r²SCAN predicts that Sr2PdZnGa2 [Ibam] has a Pd 4d electron count per atom (filled states) of 9.4, a centroid of the occupied Pd 4d PDOS (EF = 0) of -3.13 eV, a Zn 3d electron count per atom (filled states) of 10, a centroid of the occupied Zn 3d PDOS (EF = 0) of -7.38 eV, a Ga 4s electron count per atom (filled states) of 1.5 and a centroid of the occupied Ga 4s PDOS (EF = 0) of -6.10 eV.
r2SCAN+rVV10 gives Tl2UZr2Se6 [C2/m] a Tl 6s electron count per atom (filled states) of 1.9, a centroid of the occupied Tl 6s PDOS (EF = 0) of -5.96 eV, a Tl 6p electron count per atom (filled states) of 0.9, a U 6d electron count per atom (filled states) of 2.3, a U 5f electron count per atom (filled states) of 3.0 and a centroid of the occupied U 5f PDOS (EF = 0) of -1.02 eV.
r2SCAN+rVV10 gives ordered Ba0.8Ca0.2Cl2 [R-3m] an atomic volume of 30.7 Å³/atom.
r2SCAN+U+rVV10 gives Tl2MnCl3F [Immm] an antiferromagnetic transition temperature of 38 K, a magnetic transition temperature from mean-field theory (MFT) of 97 K, a Weiss constant θ of -103 K, a spin-wave bandwidth of 10 meV and a maximum spin-wave velocity of 6.2 km s⁻¹.
r²SCAN predicts that SrPd4SnAs2 [P4/mmm] has a spectral width of the hyperbolic regime of 0.00 eV and a mean ε2 over 800–2500 nm (interband only, no Drude term) of 28.
r²SCAN gives PtGeTe [P213] a r2SCAN band gap before spin-orbit correction of 0.37 eV.
r²SCAN gives YbHf(PO4)2 [C2/m] an atomic volume of 13.1 Å³/atom.
r2SCAN+U predicts that TlCuPdF5 [Imma] has a formation energy from the elements of -1.74 eV per atom.
r²SCAN gives La3Zn3Al2 [Cmcm] a mean Bader charge on lanthanum atoms of 1.21 e, a mean Bader charge on zinc atoms of -1.08 e and a mean Bader charge on aluminum atoms of -0.19 e.
r2SCAN+U gives Y2FeSbO7 [Imma] a K/μ of 1.83, a longitudinal wave velocity of 7.49 km s⁻¹, a shear wave velocity of 4.21 km s⁻¹, a Debye velocity of 4.68 km s⁻¹, a Debye characteristic temperature of 606 K and a minimum lattice thermal conductivity κ_min of 1.7 W/m-K.
r²SCAN predicts that ZnSnF4 [C2/c] has a valence-band hole effective mass at an angle of 7° to the reciprocal axis a* of 1.8 m0, a hole effective mass along the b axis of 2.2 m0 and a valence-band hole effective mass at an angle of 7° to c of 12 m0.
r²SCAN predicts that K2BiF5 [Pnma] has an elastic constant C11 of 33.5 GPa, an elastic constant C12 of 17.3 GPa, an elastic constant C13 of 22.2 GPa, an elastic constant C22 of 68.0 GPa, an elastic constant C23 of 26.6 GPa and an elastic constant C33 of 50.3 GPa.
r²SCAN gives LaYS2F2 [P4mm] a S 3p electron count per atom (filled states) of 4.7, a band center ε_3p − E_VBM of occupied S states of -1.53 eV, a F 2p electron count per atom (filled states) of 5.5 and a band center ε_2p − E_VBM of occupied F states of -5.44 eV.
r2SCAN+rVV10 shifted to the HSE06 gap predicts that C6H13Cl2NO2PtS [P-1] has a static refractive index n(0) of 1.76, an ion-clamped dielectric constant of 3.11, a n at 589 nm of 1.79, a zero-frequency electronic birefringence Δn(0) of 0.101, a birefringence at 589 nm of 0.115 and a reciprocal dispersive power of 34.
r2SCAN+U gives MgFe2SbO6 [P1] an elastic constant C45 of -7.6 GPa, an elastic constant C46 of -7.2 GPa and an elastic constant C56 of 10.8 GPa.
r²SCAN gives Zr4TiZn7 [P-1] a Fermi-level density of states of 0.56 per eV per atom.